DFT results

ScAlN2 [P4/mmm, tetragonal] by r2SCAN+rVV10 → formation energy referenced to the Fm-3m phases of ScN and AlN 221.0 meV/atom
ScAl3N4 [Pm-3m, cubic] by revTPSS (remark: doubtful: it includes the strain energy of another functional's geometry) → formation energy referenced to the Fm-3m phases of ScN and AlN 182.1 meV/atom